We ran HSE06 ΔSCF on r2SCAN+rVV10 geometries on a Xe atom (no bond to the surface) of reacted XeF2 (split into Xe (with no bond to the surface) and 2 × F (on Mg)) on clean MgO(100) (coverage 0.71 per nm²) (remark: not checked against measurements; other products may be lower) and found that its core-level Xe 3d5/2 binding-energy shift (relative to Xe bonded to 2 F in gaseous XeF2) is -4.70 eV.

When a Xe atom (no bond to the surface) of reacted XeF2 (split into Xe (with no bond to the surface) and 2 × F (on Ti)) on (111) face of TiN with NH filling all positions of the missing next nitrogen layer (coverage 1.08 per nm²) is calculated with RPBE ΔSCF on r2SCAN+rVV10 geometries (remark: not checked against measurements; an idealized termination; other products may be lower; the hole is probably overscreened in this small cell), the core-level Xe 3d5/2 binding-energy shift (relative to Xe bonded to 2 F in gaseous XeF2, after adding the adsorbate-free surface's work function) is -5.35 eV.